Computed values

Calculations on F on C's site next to Ge on Si's site in 4H-SiC [P63mc] (4H polytype, charge +1, on the C site with 4 Si at 1.89 Å and the Si site with 4 C at 1.89 to 1.90 Å) with r²SCAN (remark: such values missed their lab check) yield an initial-state C 1s binding-energy shift from the perfect crystal (one atom 2.4 Å from the defect's centre) of 0.73 eV, an initial-state Si 2p binding-energy shift from the perfect crystal (one atom 2.4 Å from the defect's centre, the lower in value of 2 sorts there) of 0.57 eV, an initial-state Si 2p binding-energy shift from the perfect crystal (mean over 2 atoms 2.4 Å from the defect's centre, the higher in value of 2 sorts there) of 1.46 eV, an initial-state C 1s binding-energy shift from the perfect crystal (mean over 2 atoms 2.8 Å from the defect's centre) of 0.38 eV, an initial-state C 1s binding-energy shift from the perfect crystal (one atom 3.0 Å from the defect's centre, the lower in value of 2 sorts there) of 0.43 eV and an initial-state C 1s binding-energy shift from the perfect crystal (one atom 3.0 Å from the defect's centre, the higher in value of 2 sorts there) of 0.49 eV.